{"compound": "bilayer of GaSe-type GaInS2 (S-Ga-In-S from the bottom) on HfSe2 in AbC CbbC stacking", "system": "stacking notation starts at the bottom, capitals mark anions, common in-plane lattice imposed on the layers", "method": "optB86b-vdW", "remark": "not checked against measurements", "electrostatic potential step Δφ across the slab (vacuum above minus below) [mV]": -224.7}
{"compound": "wurtzite aluminum nitride", "space_group": "P6₃mc, hexagonal", "system": "defect pair of a Li atom occupying an Al lattice site and a Ti atom occupying an Al lattice site (Li_{Al}–Ti_{Al}), q = -1", "method": "r2SCAN", "remark": "such values missed their lab check", "initial-state shift in N 1s core-electron binding energy (ΔCEBE) from its perfect-crystal value, for a single atom 1.3 Å from the defect center [eV]": -0.48, "initial-state shift in N 1s core-electron binding energy (ΔCEBE) from its perfect-crystal value, for a single atom 2.0 Å from the defect center [eV]": -1.34, "average change in nitrogen 1s binding energy from its perfect-crystal value for 2 atoms 2.6 Å from the defect center (initial-state approximation) [eV]": 0.00, "average change in nitrogen 1s binding energy from its perfect-crystal value for 2 atoms 3.1 Å from the defect center (initial-state approximation) [eV]": -1.66, "initial-state shift in N 1s core-electron binding energy (ΔCEBE) from its perfect-crystal value, for a single atom 3.3 Å from the defect center [eV]": 0.12, "initial-state shift in N 1s core-electron binding energy (ΔCEBE) from its perfect-crystal value, for a single atom 4.3 Å from the defect center [eV]": -0.57}